Simulation summary

tetragonal BaLa2FeS5 in I4/mcm was studied in DFT (PBE), where its magnetic moment equals 0.00 μB per atom.